{"formula": "adsorbed MoN(CO) on Mo(110)", "xc": "rev-vdW-DF2", "shortest bond between an Mo atom of the adsorbate and an Mo atom of the surface [Å]": 2.49, "minimum bond length from adsorbed-species carbon to surface molybdenum [Å]": 1.97, "minimum bond length from adsorbed-species nitrogen to surface molybdenum [Å]": 2.07, "molybdenum–carbon bond length in the adsorbate [Å]": 2.22, "molybdenum–oxygen bond length in the adsorbate [Å]": 2.21, "carbon–oxygen bond length in the adsorbate [Å]": 1.23}
{"formula": "Mo(N(CH3)2)4 adsorbed on Mo/N-terminated β-Mo2N(001)", "xc": "rev-vdW-DF2", "shortest bond between an Mo atom of the adsorbate and an Mo atom of the surface [Å]": 2.72, "minimum bond length from adsorbed-species nitrogen to surface molybdenum [Å]": 2.17, "largest Mo-N bond length inside the adsorbate [Å]": 2.24, "largest C-N bond length inside the adsorbate [Å]": 1.47}